| crystal | symmetry | system | theory | remark | result |
|---|---|---|---|---|---|
| OH-terminated α-cristobalite SiO₂(101) bearing 4.9 single Si–OH groups per square nanometer | - | C atom (in C12H29HfN3; bonded to 2 H, N and C; one of 5 alike) of the adsorbed product of the step O-Hf(NEt2)3* + H → O-Hf(NEt2)2(NEtCHMe)* + H2 (earlier: Hf(NEt2)4 binds at O-H and loses NEt2 as HNEt2), coverage 0.61 per nm² | PBEsol ΔSCF on r²SCAN+rVV10 geometries | not checked against measurements; the product may have lower forms | core-level C 1s binding-energy shift (relative to C bonded to 2 H, N and C in gaseous Hf(NEt2)4) 0.13 eV |
| O(2×2)/Ru(0001) surface with hcp-site O at 1/4 ML coverage | - | C atom (bonded to 4 C) of intact adsorbed tBuCOOH, coverage 0.99 per nm² | PBEsol ΔSCF on r²SCAN+rVV10 geometries | not checked against measurements; the hole is probably overscreened in this small cell | core-level C 1s binding-energy shift (relative to C bonded to 4 C in gaseous tBuCOOH, after adding the adsorbate-free surface's work function) -0.48 eV |
| Si(100)-(2×1), with one F on each dimer atom | - | C atom (in C2H4O2; bonded to 3 H and C) of reacted acetic acid (inserted into a surface Si-Si bond), coverage 0.85 per nm² | r²SCAN ΔSCF on r²SCAN+rVV10 geometries | not checked against measurements; other products may be lower | C 1s CLS vs. the C site with 3 H and one C as bonded neighbors in gas-phase AcOH -0.56 eV; initial-state C 1s binding energy shift with respect to C bound to 3 H and another C in gaseous AcOH 1.19 eV; core-hole screening contribution to the C 1s binding energy shift with respect to C bound to 3 H and another C in gaseous AcOH -1.75 eV |
| uncovered (110) face of molybdenum | - | C atom (bonded to 2 H, C and Ru, and to 3 Mo of the surface) of intact adsorbed (2,4-dimethylpentadienyl)(ethylcyclopentadienyl)ruthenium, coverage 0.89 per nm² | RPBE ΔSCF on r²SCAN+rVV10 geometries | not checked against measurements; partly dissociated, with a bond stretched by over 18% | core-level C 1s binding-energy shift (relative to C bonded to 2 H, C and Ru in gaseous Ru(EtCp)(dmpd), after adding the adsorbate-free surface's work function) 0.40 eV |
| hydroxylated m-HfO₂(1̄11) with terminal and bridging OH coverages of 2.3 and 2.3 nm⁻² | - | C atom (in C4H10O3P; bonded to 2 H and 2 C; one of 2 alike) of reacted BuPO3H2 (split into C4H10O3P (on Hf) and H (on O)), coverage 0.76 per nm² | HSE06 ΔSCF on r²SCAN+rVV10 geometries | not checked against measurements; other products may be lower | core-level C 1s binding-energy shift (relative to C bonded to 2 H and 2 C in gaseous BuPO3H2, 1.52 and 1.52 Å from its heavy neighbours) -0.22 eV |
| bare (1̄11) surface of monoclinic ZrO₂ | - | C atom (bonded to 2 C and N) of intact adsorbed aniline, coverage 0.75 per nm² | PBEsol ΔSCF on r²SCAN+rVV10 geometries | not checked against measurements | shift in carbon 1s binding energy from that of carbon bonded to nitrogen and 2 carbon atoms in aniline vapour -0.15 eV |
| bare, unpassivated (001) surface of the C54 polymorph of TiSi₂ | - | C atom (in C4H10N; bonded to 2 H, N and C; one of 2 alike) of reacted Ta(NtBu)(NEt2)3 (split into C12H29N3Ta (on Si and Ti) and C4H10N (on Si and Ti)), coverage 0.64 per nm² | PBEsol ΔSCF on r²SCAN+rVV10 geometries | not checked against measurements; the thin slab distorts; the surface is metastable, as it has a lower form; other products may be lower | core-level C 1s binding-energy shift (relative to C bonded to 2 H, N and C in gaseous Ta(NtBu)(NEt2)3, after adding the adsorbate-free surface's work function) -1.15 eV |
| bare NiSi(010), in the setting Pnma, whose b is the shortest axis | - | C atom (in C2H5; bonded to 2 H and C, and to Si of the surface) of reacted ZnEt2 (split into C2H5Zn (on Ni and Si) and C2H5 (on Si)), coverage 0.44 per nm² | RPBE ΔSCF on r²SCAN+rVV10 geometries | not checked against measurements; the thin slab distorts; the surface is metastable, as it has a lower form; other products may be lower | core-level C 1s binding-energy shift (relative to C bonded to 2 H, C and Zn in gaseous ZnEt2, after adding the adsorbate-free surface's work function) -1.18 eV |
| β-Si3N4(0001) with 6.0 NH2 and 6.0 NH per nm² | - | C atom (bonded to 3 H and C; one of 3 alike) of intact adsorbed AlEt3, coverage 0.67 per nm² | r²SCAN ΔSCF on r²SCAN+rVV10 geometries | not checked against measurements | C 1s binding energy shift relative to C bonded to 3 H and C in gas-phase AlEt3 -2.07 eV; initial-state part of the C 1s shift (relative to C bonded to 3 H and C in gaseous AlEt3) -1.11 eV; final-state (screening) part of the C 1s shift (relative to C bonded to 3 H and C in gaseous AlEt3) -0.96 eV |
| Si2N2O | Cmc21 | C on N's site next to P on Si's site, charge 0, atom: C with 1 P at 1.65 Å and 2 Si at 1.78 Å, part of the defect | r²SCAN ΔSCF | such values missed their lab check | C 1s core-level shift with respect to C_N in the -1 charge state 1.76 eV; C 1s BE shift due to initial-state effects, relative to the C-on-N defect at q = -1 1.71 eV; final-state screening term in ΔE_B(C 1s) relative to C_N(q = -1) 0.05 eV |
| SiO₂/4H-SiC stack with (0001) and (000-1) interfaces (model 3) | - | C atom (bonded to 1 F at 1.43 Å and 3 Si at 1.89 Å; bonded to the added F; 0.8 Å into the 4H-SiC from the interface at the C face (000-1) of 4H-SiC) at a C dangling bond (backed by three Si) with added F (charge 0; at the interface at the C face (000-1) of 4H-SiC) in a stack | PBEsol ΔSCF on HSE06 geometries | atoms' shifts narrowly missed their lab check; one small model of the interface | C 1s core-level shift (CLS) referenced to the same atom in the defect-free cell 1.74 eV; C 1s ΔBE, initial-state part (with defect minus without, same atom) 1.78 eV; C 1s chemical shift due to final-state effects, relative to the same atom in the defect-free system -0.04 eV |
| uncovered (111) face of rhodium | - | C atom (bonded to 3 H and C) of intact adsorbed EtSH, coverage 1.01 per nm² | r²SCAN ΔSCF on r²SCAN+rVV10 geometries | not checked against measurements; at best metastable, as a reacted form is lower; the hole is probably overscreened in this small cell | core-level C 1s binding-energy shift (relative to C bonded to 3 H and C in gaseous EtSH, after adding the adsorbate-free surface's work function) -0.65 eV; final-state (screening) part of the C 1s shift (relative to C bonded to 3 H and C in gaseous EtSH, after adding the adsorbate-free surface's work function) -1.96 eV |
| amorphous Al₂O₃ with 7.2 OH groups/nm² | - | C atom (bonded to 3 H and C) of intact adsorbed acetic acid, coverage 0.90 per nm² | HSE06 ΔSCF on r²SCAN+rVV10 geometries | not checked against measurements; one small patch, and a learned potential made the glass; the surface is metastable, as it has a lower form | C 1s CLS vs. the C site with 3 H and one C as bonded neighbors in gas-phase AcOH -0.32 eV |
| uncovered (100) face of copper | - | C atom (in C2H6N; bonded to 3 H and N; one of 2 alike) of the adsorbed product of the step SiMe3(NMe2) → SiMe3* + NMe2*, coverage 0.99 per nm² | PBEsol ΔSCF on r²SCAN+rVV10 geometries | not checked against measurements; the product may have lower forms | C 1s binding energy plus the adsorbate-free surface's work function, minus the 1s binding energy of C bonded to 3 H and one N in gas-phase Me3SiNMe2 -1.52 eV |
| amorphous InGaZnO4 with 6.9 OH per nm² | - | C atom (in C6H15O3Si; bonded to 2 H, O and C; C-O 1.44 Å, C-C 1.52 Å) of the adsorbed product of the step O-H* + Si(OEt)4 → O-Si(OEt)3* + EtOH, coverage 0.86 per nm² | r²SCAN ΔSCF on r²SCAN+rVV10 geometries | not checked against measurements; one small patch, and a learned potential made the glass; the surface is metastable, as it has a lower form; the product may have lower forms | core-level C 1s binding-energy shift (relative to C bonded to 2 H, O and C in gaseous Si(OEt)4) -0.92 eV; initial-state part of the C 1s shift (relative to C bonded to 2 H, O and C in gaseous Si(OEt)4) -0.04 eV; final-state (screening) part of the C 1s shift (relative to C bonded to 2 H, O and C in gaseous Si(OEt)4) -0.88 eV |
| uncovered (0001) face of cobalt | - | C atom (in C6H6N; bonded to H and 2 C, and to Co of the surface; one of 2 alike) of the adsorbed product of the step aniline → NHPh* + H* (aniline dissociates at a bond to H), coverage 1.19 per nm² | r²SCAN ΔSCF on r²SCAN+rVV10 geometries | not checked against measurements; the product may have lower forms | C 1s binding energy shift vs. gaseous aniline (reference C bonded to H and 2 C, bond lengths to non-H atoms 1.39 and 1.40 Å) after adding the work function of the surface without the adsorbate -0.54 eV; initial-state part of the C 1s shift (relative to C bonded to H and 2 C in gaseous aniline, 1.39 and 1.40 Å from its heavy neighbours, after adding the adsorbate-free surface's work function) 2.29 eV; final-state (screening) part of the C 1s shift (relative to C bonded to H and 2 C in gaseous aniline, 1.39 and 1.40 Å from its heavy neighbours, after adding the adsorbate-free surface's work function) -2.83 eV |
| clean InP(110) slab | - | C atom (bonded to H and 2 C) of intact adsorbed acetylacetone (enol), coverage 0.68 per nm² | PBEsol ΔSCF on r²SCAN+rVV10 geometries | not checked against measurements; less sure, as electrons probably drifted into a level that the hole pulls down | C 1s core-level shift (CLS) referenced to the C with H and 2 C as bonded neighbors in an isolated Hacac molecule -0.32 eV |